First-principles data

molybdenum (Im-3m), brittle cleavage along a (100) sheet of Cr solutes occupying Mo lattice sites, chromium sheet concentration 2.52/nm², equivalent to 1 in every 4 primitive planar cells, neutral supercell, split at an interlayer distance of 1.58 Å by r2SCAN+rVV10 on r2SCAN geometries (remark: the same calculation in r2SCAN missed its lab check; r2SCAN probably overstates the clean faces' magnetism) → segregation energy per Cr atom from the bulk to the relaxed fracture surface (negative for an embrittler) -1.00 eV, change in relaxed work of separation ΔW_sep/W_sep,0 relative to the pure crystal -5.4 %